- CaRhGeSi2 (I4mm): r2SCAN average volume per atom 17.8 Å3/atom
- SrCd2C3N6 (C2/m): LDA average volume per atom 13.5 Å3/atom
- Ni2TiZrGe4 (P4mm, no. 99), at 10 GPa: PBEsol density of states N(E) averaged over approximately E_F ± 0.2 eV 0.655 states/eV per atom
- CuLaSb (I41md, no. 109): MACE-MPA-0 (machine-learned potential) lowest zone-centre optic mode frequency (negative when imaginary) 46.93 cm-1
- LaInSi2 (P-3m1): HSE06 density of states N(E) averaged over approximately E_F ± 0.2 eV 0.215 states/eV per atom, Voigt–Reuss–Hill shear modulus 36.65 GPa, VRH Young's modulus 93.53 GPa, second-order elastic constant C11 125.8 GPa, second-order elastic constant C12 49.21 GPa, second-order elastic constant C13 44.17 GPa
- HgCd3STe3 (Pm, no. 6): Stillinger-Weber (force field) (remark: without LO-TO splitting) ω_max(Γ) 339 cm-1
- NaLi2SbBr6 (R-3), on the lattice of NaLi2AsBr6: r2SCAN calculated minimum direct band gap 3.439 eV
- GePtO4 (I41md, no. 109): r2SCAN calculated E_g 1.36 eV